Calculated properties

formula, method, remark, result
amorphous (SnO2)0.5(GeO2)0.25(WO3)0.2(SiO2)0.05, r2SCAN+rVV10, a learned potential made the glass, density ρ 5.668 g/cc; Young's modulus 72.9 GPa; average cation coordination number 5.21; bond length (mean) 1.939 Å; E_form -1.86 eV/atom
amorphous Sb40As20Sn10Te30, r2SCAN+rVV10, a learned potential made the glass, density ρ 5.974 g/cc; Young's modulus 28.4 GPa; average coordination number Z 2.93; bond length (mean) 2.840 Å; E_form 0.0379 eV/atom
amorphous Zn64W20In16 oxide, r2SCAN+rVV10, a learned potential made the glass, density ρ 6.137 g/cc; Young's modulus 68.5 GPa; average cation coordination number 4.65; bond length (mean) 1.985 Å; E_form -1.81 eV/atom
amorphous Ga25Si15Se60, r2SCAN+rVV10, a learned potential made the glass, density ρ 4.170 g/cc; Young's modulus 27.5 GPa; average coordination number Z 2.96; bond length (mean) 2.387 Å; E_form -0.478 eV/atom
amorphous (SnO2)0.378(Ga2O3)0.176(In2O3)0.176(GeO2)0.27, r²SCAN, a learned potential made the glass, static relative permittivity εr 13.3
amorphous Ge49Sb7Te31S13 (at.%), r2SCAN with HSE06's shift, a learned potential made the glass, refractive index at 1550 nm 4.521
amorphous Si62B32Zr6 oxynitride with 57% N, r2SCAN+rVV10, a learned potential made the glass, density ρ 2.790 g/cc; Young's modulus 149 GPa; average cation coordination number 3.77; bond length (mean) 1.670 Å; E_form -1.75 eV/atom
amorphous Hf43La39Ti18 oxide, r²SCAN, a learned potential made the glass, static relative permittivity εr 22.2
amorphous Si21Te79 (at.%), r2SCAN with HSE06's shift, a learned potential made the glass, refractive index at 1550 nm 3.584
amorphous Fe86P14 (at.%), r²SCAN, a learned potential made the glass, density ρ 7.259 g/cc; average coordination number Z 12.4; bond length (mean) 2.569 Å; E_form -0.0423 eV/atom
amorphous Ga12Sb7Te81 (at.%), r2SCAN with HSE06's shift, a learned potential made the glass, refractive index at 1550 nm 4.639
amorphous C70H20Si10 at 2.401 g/cm³, r2SCAN+rVV10, a learned potential made the glass, Young's modulus 230 GPa; average coordination number Z 3.45; bond length (mean) 1.599 Å; E_form 0.360 eV/atom; pressure (p) 7.3 GPa
amorphous (Bi2O3)0.528(PbO)0.211(Nb2O5)0.098(WO3)0.163, r2SCAN+rVV10, a learned potential made the glass, density ρ 7.752 g/cc; Young's modulus 39.4 GPa; average cation coordination number 5.25; bond length (mean) 2.230 Å; E_form -1.71 eV/atom
amorphous Si95Al5 oxynitride with 20% N, r2SCAN with HSE06's shift, a learned potential made the glass, calculated Tauc gap 6.02 eV; refractive index at 633 nm 1.615
amorphous (Ta2O5)0.6(Nb2O5)0.4, r²SCAN, a learned potential made the glass, static relative permittivity εr 20.2
amorphous Si50B30P20 oxide, r²SCAN, a learned potential made the glass, static relative permittivity εr 4.15